DFT results

Li2HgSiTe4 (I-4), wavelength: 2090 by crystal optics for second-harmonic generation (r2SCAN's bands, shifted to HSE06's gap) → birefringence at 2090 nm 0.130, shortest wavelength generated by phase-matched frequency doubling 765 nm